## HfPt2O6 (#162)
PBEsol results
cell volume per atom: 11.3 Å³/atom

## In3Ga3STe5 (#8), 2D slab, layer number N = 1
rVV10 results
E_f: -0.26 eV/atom

## (10-10) TaCo surface (#194), 8.6 Å thick layer
PBEsol results
work function: 4.54 eV

## (1 0 0) YbNi2B2C surface (#139), 3.5 Å thick layer
PBEsol results
work function: 4.17 eV